First-principles data

Rb3FeNi2F9 (space group P63/mmc) / PBE+U / highest spin moment of any atom 3.770 Bohr magnetons
CaMgMnO4 (space group Fmm2) / GGA-PBEsol / highest spin moment of any atom 2.480 Bohr magnetons